Computed values

HfO2 (amorphous, 6.7 surface OH per nm²), C atom (in a molecule with no bond to the surface; bonded to H, C and S; one of 2 alike) of intact adsorbed thiophene, 0.84 nm⁻² coverage | r2SCAN ΔSCF on r2SCAN+rVV10 geometries (remark: not checked against measurements; one small patch, and a learned potential made the glass) | core-level C 1s binding-energy shift (relative to C bonded to H, C and S in gaseous thiophene) -1.09 eV | initial-state part of the C 1s shift (relative to C bonded to H, C and S in gaseous thiophene) 0.15 eV | final-state (screening) part of the C 1s shift (relative to C bonded to H, C and S in gaseous thiophene) -1.24 eV
amorphous SiO2 with 4.1 F per nm², C atom (bonded to 2 H and 2 C) of intact adsorbed (3-aminopropyl)triethoxysilane, coverage 0.69 per nm² | PBEsol ΔSCF on r2SCAN+rVV10 geometries (remark: not checked against measurements; one small patch, and a learned potential made the glass; the surface is metastable, as it has a lower form) | core-level C 1s binding-energy shift (relative to C bonded to 2 H and 2 C in gaseous APTES) 0.44 eV